DFT results

With optB88-vdW//rev-vdW-DF2, we obtain for the Co(CO)3(NO) adsorbate on the CoAl(110) slab with mixed Al–Co termination and a pre-existing adlayer of 4.4 CH3 units per nm² (0.91 nm² of surface per periodic cell) (remark: a rough estimate, and no saddle) a penetration energy of the molecule through the preadsorbed layer vs. gas phase of 0.22 eV.

With rev-vdW-DF2, we obtain for MoBr4 adsorbed on Si-terminated tetragonal MoSi2(112) precovered with 8.1 Cl per nm² (1.24 nm² cell) (remark: the layer has a lower arrangement that the search missed; may include a further rebuilding of the surface; a rough estimate, and no saddle) a penetration energy of the molecule through the preadsorbed layer vs. gas phase of 0.37 eV.

With r2SCAN+rVV10//rev-vdW-DF2, we obtain for WO2Cl2 adsorbed on Si-terminated tetragonal WSi2(112) precovered with 4.8 CH3 per nm² (1.24 nm² cell) (remark: a rough estimate, and no saddle) a penetration energy of the molecule through the preadsorbed layer vs. gas phase of 0.37 eV.

With rev-vdW-DF2, we obtain for MoCl4 adsorbed on the CH3-precovered Si-terminated Mo3Si(110) surface (7.4 CH3/nm²) (1.35 nm² of surface per periodic cell) (remark: the layer has a lower arrangement that the search missed; a rough estimate, and no saddle; the path's top lies elsewhere) a penetration energy of the molecule through the preadsorbed layer vs. gas phase of 0.45 eV.